Calculated properties

Task: estimate the SevenNet-l3i5 (machine-learned potential) result for CuMgAlSe3 in Cm.
Answer: wavenumber of the lowest-lying optical phonon at the Brillouin zone centre (negative if imaginary) 56.60 cm^-1

Q: What does MACE-MPA-0 (machine-learned potential) give for Mg2ZrSiO6 in R3?
A: The wavenumber of the lowest-lying optical phonon at the Brillouin zone centre (negative if imaginary) is 197.8 cm^-1.

Q: What does PET-MAD-S 1.6 (machine-learned potential) give for Hg4Mg2SeTe5 in Cm?
A: The wavenumber of the lowest-lying optical phonon at the Brillouin zone centre (negative if imaginary) is 18.52 cm^-1.

Q: What does PET-MAD-S 1.6 (machine-learned potential) give for MgCdHg2Se4 in P4mm?
A: The wavenumber of the lowest-lying optical phonon at the Brillouin zone centre (negative if imaginary) is 34.40 cm^-1.

Task: estimate the DFT (PBEsol) result for AgRuNi2C in P4/mmm.
Answer: wavenumber of the lowest-lying optical phonon at the Brillouin zone centre (negative if imaginary) 93.07 cm^-1

Task: estimate the PET-OMat-S (machine-learned potential) result for YGa2AlN4 in C2/m.
Answer: wavenumber of the lowest-lying optical phonon at the Brillouin zone centre (negative if imaginary) 40.31 cm^-1

Task: estimate the PET-OMat-S (machine-learned potential) result for Fe2CoPd3 in P2/m.
Answer: wavenumber of the lowest-lying optical phonon at the Brillouin zone centre (negative if imaginary) 72.33 cm^-1

Q: What does r2SCAN meta-GGA give for cubic barium zirconate in Pm-3m (-3% biaxial strain parallel to (110))?
A: The wavenumber of the lowest-lying optical phonon at the Brillouin zone centre (negative if imaginary) is 80.57 cm^-1, the mean high-frequency relative permittivity is 4.501 and the static refractive index n(0) averaged over directions is 2.122.
When unstrained BaZrO3 (Pm-3m) is measured, the electronic permittivity is 4.

Q: What does DFT (PBEsol) give for Sc2Pd3Au4 in C2/m?
A: The wavenumber of the lowest-lying optical phonon at the Brillouin zone centre (negative if imaginary) is 68.54 cm^-1.

Task: estimate the DFT (PBEsol) result for Mg2Hg2ZnSe5 in Imm2.
Answer: wavenumber of the lowest-lying optical phonon at the Brillouin zone centre (negative if imaginary) 21.75 cm^-1

Task: estimate the rev-vdW-DF2 result for Ga2SeS in R3m (-1% biaxial strain parallel to (0001)).
Answer: wavenumber of the lowest-lying optical phonon at the Brillouin zone centre (negative if imaginary) 63.06 cm^-1

Task: estimate the MACE-MPA-0 (machine-learned potential) result for TiTa2Fe3 in P4/mmm.
Answer: wavenumber of the lowest-lying optical phonon at the Brillouin zone centre (negative if imaginary) 78.76 cm^-1

Task: estimate the MACE-MPA-0 (machine-learned potential) result for TiRuIr2 in P4/mmm.
Answer: wavenumber of the lowest-lying optical phonon at the Brillouin zone centre (negative if imaginary) 111.2 cm^-1

Q: What does HSE12s give for Pt2Tl3 in P-3m1?
A: The wavenumber of the lowest-lying optical phonon at the Brillouin zone centre (negative if imaginary) is 57.62 cm^-1.

Task: estimate the DFT (PBEsol) result for Li2ZnSiSe2Te2 in C2.
Answer: wavenumber of the lowest-lying optical phonon at the Brillouin zone centre (negative if imaginary) 56.84 cm^-1

Task: estimate the MACE-MPA-0 (machine-learned potential) result for PdAuAg2In6 in P2.
Answer: wavenumber of the lowest-lying optical phonon at the Brillouin zone centre (negative if imaginary) 25.99 cm^-1

Q: What does PET-OMAD-S+D3(BJ) (machine-learned potential) give for In2IBr in C2/m?
A: The wavenumber of the lowest-lying optical phonon at the Brillouin zone centre (negative if imaginary) is 18.77 cm^-1.

Q: What does SevenNet-l3i5+D3(BJ) (machine-learned potential) give for Ba2SiOSe3 in P21/m?
A: The wavenumber of the lowest-lying optical phonon at the Brillouin zone centre (negative if imaginary) is -63.82 cm^-1.

Task: estimate the PET-OMat-S (machine-learned potential) result for La2Ni3ZnSb4 in P-4m2.
Answer: wavenumber of the lowest-lying optical phonon at the Brillouin zone centre (negative if imaginary) -49.24 cm^-1

Task: estimate the SevenNet-l3i5 (machine-learned potential) result for Ag4IrNiAl6 in P4mm.
Answer: wavenumber of the lowest-lying optical phonon at the Brillouin zone centre (negative if imaginary) 17.17 cm^-1

Q: What does AM05 give for Li3N (lithium nitride) in P6/mmm (-1% biaxial strain parallel to (0001))?
A: The wavenumber of the lowest-lying optical phonon at the Brillouin zone centre (negative if imaginary) is -100.5 cm^-1.

Q: What does DFT (PBEsol) give for BaPbRuGe2 in I4mm?
A: The wavenumber of the lowest-lying optical phonon at the Brillouin zone centre (negative if imaginary) is 63.66 cm^-1.

Task: estimate the SevenNet-l3i5 (machine-learned potential) result for Mg2Zr2PdAuIn2 in P-4m2.
Answer: wavenumber of the lowest-lying optical phonon at the Brillouin zone centre (negative if imaginary) -42.77 cm^-1

Q: What does MACE-MPA-0 (machine-learned potential) give for GaAl2P3 in P3m1 (uniaxially strained by +1.6% along [0001])?
A: The wavenumber of the lowest-lying optical phonon at the Brillouin zone centre (negative if imaginary) is 84.17 cm^-1.

Task: estimate the MACE-MPA-0 (machine-learned potential) result for Hf3Ta3In2 in I4mm.
Answer: wavenumber of the lowest-lying optical phonon at the Brillouin zone centre (negative if imaginary) 60.65 cm^-1

Q: What does DFT (PBEsol) give for RuNi3 in Pm-3m?
A: The wavenumber of the lowest-lying optical phonon at the Brillouin zone centre (negative if imaginary) is 194.9 cm^-1.

Task: estimate the PET-MAD-S 1.6 (machine-learned potential) result for Ti2WP2 in P4/mbm.
Answer: wavenumber of the lowest-lying optical phonon at the Brillouin zone centre (negative if imaginary) 119.3 cm^-1

Task: estimate the DFT-LDA result for In3GaAs2Sb2 in Pmm2.
Answer: wavenumber of the lowest-lying optical phonon at the Brillouin zone centre (negative if imaginary) 36.56 cm^-1

Task: estimate the SevenNet-l3i5 (machine-learned potential) result for TiNbC in R3m.
Answer: wavenumber of the lowest-lying optical phonon at the Brillouin zone centre (negative if imaginary) 155.6 cm^-1

Task: estimate the MACE-MPA-0 (machine-learned potential) result for SrSnTi2O6 in R3 (remark: doubtful: it relaxed to a cell whose proportions differ from the given one's by over 8%).
Answer: wavenumber of the lowest-lying optical phonon at the Brillouin zone centre (negative if imaginary) 100.6 cm^-1

Q: What does PET-OMat-S (machine-learned potential) give for Ti5Hf in Amm2?
A: The wavenumber of the lowest-lying optical phonon at the Brillouin zone centre (negative if imaginary) is 76.60 cm^-1.

Q: What does MACE-MPA-0 (machine-learned potential) give for Zr4FeNiAs2 in Pm?
A: The wavenumber of the lowest-lying optical phonon at the Brillouin zone centre (negative if imaginary) is 85.29 cm^-1.